Computed values

According to DFT (PBEsol), a Mo atom occupying a Ti lattice site (site 1 of 7) in Ti-Nb compound Ti13Nb3 (space group Amm2) (site fraction 1/26) has a mean density of states in a window of roughly ±0.4 eV centred on E_F of 1.512 states/eV per atom.